DFT-PBEsol predicts that NdThNi₄ in P6/mmm has a ρ of 9.55 g/cm^3 and a total DOS at the Fermi energy of 1.07 per eV per atom.
DFT-HSE06 gives Li₂TiN₂ in Ibca a theoretical bandgap of 2.64 eV.
r2SCAN+rVV10 gives a (001)-oriented surface of Tl₅Cu₄Sc₁₀S₂₀ in Cmcm a surface energy σ of 0.60 J m⁻².
DFT-r2SCAN predicts that the (011) surface of Ni2Al5Ge in P21/m (no spin) has a vacuum work function of 4.46 eV.
HSE06+D3 gives Bi₂TeS₂ in R-3m a theoretical Eg^dir of 1.87 eV, a theoretical band gap including spin-orbit coupling of 0.65 eV, a ρ of 6.77 g/cm^3 and a ΔE vs. competing phases of 134 meV per atom.
the study of doping limits (r2SCAN, against HSE06's band edges) gives chalcopyrite BeSiAs2 in I-42d a p-type doping limit above the VBM of -0.37 eV and an n-type doping limit below the conduction band minimum of 0.17 eV.
DFT-PBEsol predicts that a H interstitial defect in Cd₂ZnBeTe₄ in Pc (remark: may include the filling of a band) has a binding energy for single-H insertion of -1.61 eV.
DFT-HSE06 gives AgMg₂GaSe₄ in Pmn2₁ a mean atomic volume of 25.8 Å3/atom.